Computed values

CaCo₃O₆ (P6̄, #174) by r²SCAN+U → formation energy -1.50 eV/atom
Gd₄N₂O₂Se (R3̄m, #166) by DFT (r2SCAN) → ρ 8.37 g/cm3, decomposition energy (negative if stable) 74 meV/atom, cohesive energy per atom 6.33 eV/atom
Hf₂MnO₆Sr (Pmc2₁, #26) by DFT (r2SCAN) → volume per atom 13.1 A^3/atom
AsTiZr (I4/mmm, #139) by DFT (r2SCAN) → volume per atom 17.7 A^3/atom